DFT (r2SCAN) run on tetragonal Hf₄VRu (P4/mmm) (remark: not the ground state) finished: orientationally averaged ρλ figure of merit = 13.00 10⁻¹⁶ Ω m², basal-plane ρλ = 10.15 10⁻¹⁶ Ω m², c-axis resistivity–mean free path product = 29.61 10⁻¹⁶ Ω m²
SevenNet-0 (machine-learned potential) run on monoclinic W₃Si₅Ge (C2) finished: v_t (polycrystal) = 1.998 km s⁻¹, Debye temperature from elastic wave velocities = 279.8 K